Simulation summary

PET-OMAD-S (machine-learned potential) predicts that ordered Sn0.5Ge0.5S2 [I-4, No. 82] has a bulk modulus of 17 GPa.

PET-OMat-S (machine-learned potential) predicts that SrK4Se2I2 [P4/mmm, No. 123] has a bulk modulus of 11 GPa.

PET-MAD-S 1.6 (machine-learned potential) gives SnCdSeTe [P4/mmm, No. 123] a bulk modulus of 51 GPa.

PBEsol gives AuAg intermetallic [P4/mmm, No. 123] a bulk modulus of 147 GPa.